With r²SCAN molecular dynamics, we obtain for a primary knock-on oxygen atom in hafnium dioxide (192-atom baddeleyite supercell (monoclinic, a < b < c, β = 99°) at 0 K, recoiling atom bonded to 3 Hf, launched along [0.56 1 0.7] 55° away from a bonded-neighbour direction, passing the O atom 2.7 Å ahead at 0.8 Å, one trajectory, recoil energy 35.7 eV) a number of vacant Hf sites left of 0.00, a number of vacant O sites left of 1, a number of atoms left out of place (interstitial, shifted or on another element's site) of 2, a number of atoms that took a like atom's site of 0.00 and a final distance of the struck atom from its site of 6.7 Å.